- amorphous 1:2:1 indium-gallium-zinc oxide, O vacancy holding one H (charge 0; as H on metal; the missing O was bonded to 1 In, 1 Ga and 1 Zn; nearest metals Ga at 1.8 Å, Zn at 2.2 Å, In at 2.5 Å, Zn at 3.2 Å and Ga at 3.2 Å): r2SCAN (remark: not checked against measurements; a learned potential made the glass; this form is never the stable one in HSE06) standard deviation of the full EPR spectrum due to In, Ga and H hyperfine splittings 115.2 mT, residual In, Ga and H hyperfine-induced ESR width without the dominant nucleus (SD of the full spectrum about its centre) 12.6 mT, spin participation ratio (as a fraction of a cell of about 170 atoms) 0.030
- InGaZnO4 (amorphous, low density, 5.53 g/cm³), O vacancy holding one H (charge 0; as H on metal; the missing O was bonded to 1 In and 2 Zn; nearest metals Zn at 1.5 Å, Zn at 2.2 Å, In at 2.3 Å, Ga at 3.0 Å and Zn at 3.4 Å): r2SCAN (remark: not checked against measurements; a learned potential made the glass; it may ionize in a larger cell; this form is never the stable one in HSE06) standard deviation of the full EPR spectrum due to In, Ga and H hyperfine splittings 63.0 mT, residual In, Ga and H hyperfine-induced ESR width without the dominant nucleus (SD of the full spectrum about its centre) 6.8 mT, spin participation ratio (as a fraction of a cell of about 170 atoms) 0.049
- amorphous 2:1:1 indium-gallium-zinc oxide, O vacancy holding one H (charge 0; as H on metal; the missing O was bonded to 3 In and 1 Zn; nearest metals In at 2.0 Å, In at 2.1 Å, In at 2.4 Å, Zn at 2.5 Å and Zn at 3.5 Å): LAK on r2SCAN geometries (remark: not checked against measurements; a learned potential made the glass; it may ionize in a larger cell; this form is never the stable one in HSE06) standard deviation of the full EPR spectrum due to In, Ga and H hyperfine splittings 272.5 mT, residual In, Ga and H hyperfine-induced ESR width without the dominant nucleus (SD of the full spectrum about its centre) 120.6 mT, spin participation ratio (as a fraction of a cell of about 170 atoms) 0.064
- non-crystalline Ga-Zn oxide of metal composition Ga:Zn = 1:2, O vacancy (charge +1): r2SCAN (remark: not checked against measurements; a learned potential made the glass; such forms are almost never the stable ones; some sites may ionize in a larger cell; some sites aren't minima in HSE06) total In, Ga and H hyperfine broadening of the ESR signal (1σ), average of 29 sites 51.4 mT, minimum standard deviation of the full EPR spectrum due to In, Ga and H hyperfine coupling among 29 sites 1.1 mT, SD of the complete ESR hyperfine pattern from In, Ga and H (maximum of 29 sites) 143.0 mT, standard deviation (1σ) across 29 sites of the overall rms ESR linewidth from In, Ga and H hyperfine coupling 35.9 mT
- amorphous Ga2O3, O vacancy holding one H (charge 0; as H on metal; the missing O was bonded to 3 Ga; nearest metals Ga at 1.8 Å, Ga at 2.3 Å, Ga at 2.8 Å, Ga at 3.1 Å and Ga at 3.6 Å): LAK on r2SCAN geometries (remark: not checked against measurements; a learned potential made the glass; this form is never the stable one in HSE06) standard deviation of the full EPR spectrum due to In, Ga and H hyperfine splittings 156.3 mT, residual In, Ga and H hyperfine-induced ESR width without the dominant nucleus (SD of the full spectrum about its centre) 10.1 mT, spin participation ratio (as a fraction of a cell of about 180 atoms) 0.022
- amorphous 3:1:1 indium-gallium-zinc oxide, O vacancy with one H 2.4 Å away (charge 0; as H on metal; the missing O was bonded to 3 In and 1 Ga; the metals nearest to the vacant site are Ga at 1.6 Å, In at 2.3 Å, In at 2.5 Å, In at 3.6 Å and Ga at 3.8 Å): LAK on r2SCAN geometries (remark: not checked against measurements; a learned potential made the glass; it may ionize in a larger cell; this form is never the stable one in HSE06) standard deviation of the full EPR spectrum due to In, Ga and H hyperfine splittings 148.1 mT, residual In, Ga and H hyperfine-induced ESR width without the dominant nucleus (SD of the full spectrum about its centre) 28.0 mT, spin participation ratio (as a fraction of a cell of about 170 atoms) 0.029
- amorphous In-Ga oxide (In:Ga = 1:2), O vacancy with one H 2.4 Å away (charge 0; as H on metal; the missing O was bonded to 2 In and 1 Ga; the metals nearest to the vacant site are Ga at 1.7 Å, In at 2.0 Å, In at 2.6 Å, In at 3.1 Å and Ga at 3.5 Å): r2SCAN (remark: not checked against measurements; a learned potential made the glass; this form is never the stable one in HSE06) standard deviation of the full EPR spectrum due to In, Ga and H hyperfine splittings 133.0 mT, residual In, Ga and H hyperfine-induced ESR width without the dominant nucleus (SD of the full spectrum about its centre) 20.0 mT, spin participation ratio (as a fraction of a cell of about 180 atoms) 0.026
- amorphous 5:1:3 indium-gallium-zinc oxide, O vacancy with one H 2.3 Å away (charge 0; as H on metal; the missing O was bonded to 3 In and 1 Zn; the metals nearest to the vacant site are In at 1.9 Å, In at 2.0 Å, In at 2.7 Å, Zn at 2.7 Å and In at 3.4 Å): r2SCAN (remark: not checked against measurements; a learned potential made the glass; the structure isn't a minimum in HSE06; this form is never the stable one in HSE06) standard deviation of the full EPR spectrum due to In, Ga and H hyperfine splittings 202.8 mT, residual In, Ga and H hyperfine-induced ESR width without the dominant nucleus (SD of the full spectrum about its centre) 128.2 mT, spin participation ratio (as a fraction of a cell of about 170 atoms) 0.059
- amorphous In-Ga oxide (In:Ga = 1:5), O vacancy with one H 3.9 Å away (charge 0; as H on metal; the missing O was bonded to 1 In and 2 Ga; the metals nearest to the vacant site are Ga at 1.8 Å, In at 1.8 Å, Ga at 2.3 Å, In at 3.3 Å and Ga at 3.5 Å): LAK on r2SCAN geometries (remark: not checked against measurements; a learned potential made the glass; this form is never the stable one in HSE06) standard deviation of the full EPR spectrum due to In, Ga and H hyperfine splittings 269.0 mT, residual In, Ga and H hyperfine-induced ESR width without the dominant nucleus (SD of the full spectrum about its centre) 17.8 mT, spin participation ratio (as a fraction of a cell of about 180 atoms) 0.047
- amorphous 4:2:3 indium-gallium-zinc oxide, O vacancy holding one H (charge 0; as H on metal; the missing O was bonded to 3 In; nearest metals In at 2.1 Å, In at 2.2 Å, In at 2.3 Å, Ga at 3.0 Å and Zn at 3.4 Å): LAK on r2SCAN geometries (remark: not checked against measurements; a learned potential made the glass; it may ionize in a larger cell; this form is never the stable one in HSE06) standard deviation of the full EPR spectrum due to In, Ga and H hyperfine splittings 620.6 mT, residual In, Ga and H hyperfine-induced ESR width without the dominant nucleus (SD of the full spectrum about its centre) 21.8 mT, spin participation ratio (as a fraction of a cell of about 170 atoms) 0.038
- non-crystalline In-Zn oxide of metal composition In:Zn = 1:2, O vacancy with one H 3.9 Å away (charge 0; as H on metal; the missing O was bonded to 1 In and 3 Zn; the metals nearest to the vacant site are In at 1.9 Å, Zn at 1.9 Å, In at 2.4 Å, In at 2.6 Å and Zn at 3.2 Å): HSE06 on r2SCAN geometries (remark: not checked against measurements; a learned potential made the glass; it may ionize in a larger cell; this form is never the stable one in HSE06) standard deviation of the full EPR spectrum due to In, Ga and H hyperfine splittings 205.3 mT, residual In, Ga and H hyperfine-induced ESR width without the dominant nucleus (SD of the full spectrum about its centre) 7.2 mT, spin participation ratio (as a fraction of a cell of about 160 atoms) 0.061
- amorphous 1:1:4 indium-gallium-zinc oxide, O vacancy holding one H (charge 0; as H on metal; the missing O was bonded to 2 Ga and 2 Zn; nearest metals Ga at 1.8 Å, Zn at 1.8 Å, Zn at 2.5 Å, Ga at 2.6 Å and Zn at 3.3 Å): r2SCAN (remark: not checked against measurements; a learned potential made the glass; it may ionize in a larger cell; this form is never the stable one in HSE06) standard deviation of the full EPR spectrum due to In, Ga and H hyperfine splittings 58.1 mT, residual In, Ga and H hyperfine-induced ESR width without the dominant nucleus (SD of the full spectrum about its centre) 11.4 mT, spin participation ratio (as a fraction of a cell of about 160 atoms) 0.050
- non-crystalline Ga-Zn oxide of metal composition Ga:Zn = 1:1, O vacancy holding one H (charge 0; as H on metal; the missing O was bonded to 3 Ga; nearest metals Ga at 1.6 Å, Ga at 2.0 Å, Ga at 2.1 Å, Zn at 3.2 Å and Zn at 3.3 Å): r2SCAN (remark: not checked against measurements; a learned potential made the glass; it may ionize in a larger cell; this form is never the stable one in HSE06) standard deviation of the full EPR spectrum due to In, Ga and H hyperfine splittings 78.5 mT, residual In, Ga and H hyperfine-induced ESR width without the dominant nucleus (SD of the full spectrum about its centre) 41.7 mT, spin participation ratio (as a fraction of a cell of about 160 atoms) 0.052
- amorphous 3:2:1 indium-gallium-zinc oxide, O vacancy with one H 3.3 Å away (charge 0; as H on metal; the missing O was bonded to 1 Ga and 3 Zn; the metals nearest to the vacant site are Ga at 1.7 Å, In at 1.9 Å, Zn at 2.2 Å, Ga at 3.3 Å and In at 3.8 Å): r2SCAN (remark: not checked against measurements; a learned potential made the glass; this form is never the stable one in HSE06) standard deviation of the full EPR spectrum due to In, Ga and H hyperfine splittings 163.2 mT, residual In, Ga and H hyperfine-induced ESR width without the dominant nucleus (SD of the full spectrum about its centre) 35.0 mT, spin participation ratio (as a fraction of a cell of about 170 atoms) 0.052
- amorphous In-Zn oxide (In:Zn = 1:5), O vacancy with one H 2.7 Å away (charge 0; as H on metal; the missing O was bonded to 1 In and 2 Zn; the metals nearest to the vacant site are In at 1.7 Å, Zn at 2.2 Å, Zn at 2.5 Å, Zn at 2.6 Å and Zn at 3.1 Å): LAK on r2SCAN geometries (remark: not checked against measurements; a learned potential made the glass; this form is never the stable one in HSE06) standard deviation of the full EPR spectrum due to In, Ga and H hyperfine splittings 468.0 mT, residual In, Ga and H hyperfine-induced ESR width without the dominant nucleus (SD of the full spectrum about its centre) 2.2 mT, spin participation ratio (as a fraction of a cell of about 150 atoms) 0.043
- amorphous 1:3:6 indium-gallium-zinc oxide, O vacancy holding one H (charge 0; as H on metal; the missing O was bonded to 4 Zn; nearest metals Zn at 1.8 Å, Zn at 2.2 Å, Zn at 2.8 Å, Zn at 2.9 Å and In at 3.4 Å): LAK on r2SCAN geometries (remark: not checked against measurements; a learned potential made the glass; it may ionize in a larger cell; this form is never the stable one in HSE06) standard deviation of the full EPR spectrum due to In, Ga and H hyperfine splittings 697.8 mT, residual In, Ga and H hyperfine-induced ESR width without the dominant nucleus (SD of the full spectrum about its centre) 6.7 mT, spin participation ratio (as a fraction of a cell of about 150 atoms) 0.034
- amorphous 10:1:1 indium-gallium-zinc oxide, O vacancy holding one H (charge 0; as H on metal; the missing O was bonded to 4 In; nearest metals In at 1.9 Å, In at 2.0 Å, In at 2.5 Å, In at 2.9 Å and In at 4.1 Å): HSE06 on r2SCAN geometries (remark: not checked against measurements; a learned potential made the glass; it may ionize in a larger cell; this form is never the stable one in HSE06) standard deviation of the full EPR spectrum due to In, Ga and H hyperfine splittings 267.1 mT, residual In, Ga and H hyperfine-induced ESR width without the dominant nucleus (SD of the full spectrum about its centre) 192.1 mT, spin participation ratio (as a fraction of a cell of about 180 atoms) 0.055
- non-crystalline In-Zn oxide of metal composition In:Zn = 5:1, interstitial H (charge 0; with a neutral H atom or a hole on O): LAK on r2SCAN geometries (remark: not checked against measurements; a learned potential made the glass; such forms are almost never the stable ones; most sites ionize in HSE06) total In, Ga and H hyperfine broadening of the ESR signal (1σ), average of 4 sites 28.9 mT, minimum standard deviation of the full EPR spectrum due to In, Ga and H hyperfine coupling among 4 sites 21.4 mT, SD of the complete ESR hyperfine pattern from In, Ga and H (maximum of 4 sites) 45.4 mT, standard deviation (1σ) across 4 sites of the overall rms ESR linewidth from In, Ga and H hyperfine coupling 11.1 mT
- non-crystalline Ga-Zn oxide of metal composition Ga:Zn = 2:1, O vacancy (charge +1; the missing O was bonded to 2 Ga and 1 Zn; nearest metals Ga at 1.8 Å, Zn at 1.9 Å, Ga at 2.2 Å, Ga at 2.7 Å and Zn at 3.3 Å): HSE06 on r2SCAN geometries (remark: not checked against measurements; a learned potential made the glass; this form is never the stable one in HSE06) standard deviation of the full EPR spectrum due to In, Ga and H hyperfine splittings 90.1 mT, residual In, Ga and H hyperfine-induced ESR width without the dominant nucleus (SD of the full spectrum about its centre) 4.6 mT, spin participation ratio (as a fraction of a cell of about 170 atoms) 0.032